First-principles data

Calculations on the strontium calcium bismuth iodide SrCaBiI (R-3m, #166) with hybrid DFT (HSE06) yield a calculated monolayer band gap of 2.46 eV. With hybrid DFT (HSE06), we obtain for Co(PF6)2 (P-1, #2) a calculated monolayer band gap of 5.34 eV. Calculations on Tl2Te2O5 (P21/c) with hybrid DFT (HSE06) yield a calculated monolayer band gap of 4.28 eV. Calculations on SiS2 (silicon(IV) sulfide) (P21/c, #14) with hybrid DFT (HSE06) yield a calculated monolayer band gap of 4.43 eV.